Computed values

tetragonal InPt3 (space group I4/mmm, No. 139) / SOGGA / Debye temperature from elastic constants 245.8 K; vs experiment: InPt3 (Cu3Au type, Pm-3m): Debye temperature 272 K (calorimetric, extrapolated to 0 K)